{"compound": "wurtzite AlAs", "space_group": "P63mc", "system": "on the lattice of GaAs", "method": "GFN1-xTB (tight binding)", "bulk modulus [GPa]": 34, "observed": "unstrained AlAs (zincblende, F-43m): bulk modulus 77 GPa"}
{"compound": "KLaSn2O6", "space_group": "P4/mmm", "method": "MACE-MPA-0 (machine-learned potential)", "bulk modulus [GPa]": 147}
{"compound": "Ti3Co3Ge2Si", "space_group": "P-6", "method": "MACE-MPA-0 (machine-learned potential)", "bulk modulus [GPa]": 181}
{"compound": "CuAgAl2Cl8", "space_group": "P-4", "method": "SevenNet-l3i5 (machine-learned potential)", "bulk modulus [GPa]": 8}